amorphous InGaZnO4 with a low mass density of 5.53 g cm⁻³, O atom (neighbours Ga at 1.82 Å (which has 4 O), Ga at 1.89 Å (3 O), In at 2.06 Å (5 O); 3.01 Å from the defect) at an O vacancy (charge 0; the missing O was bonded to 2 In, 1 Ga and 1 Zn; nearest metals Ga at 1.4 Å, Zn at 1.6 Å, In at 2.5 Å, In at 2.9 Å and Ga at 3.1 Å)
functional: r2SCAN with half a core hole
remark: such values missed their lab check; a learned potential made the glass
O K-edge XANES onset shift (same atom, with defect minus without): -0.75 eV
E_centroid(with defect) − E_centroid(without defect) for the same atom's O K-edge absorption: -0.11 eV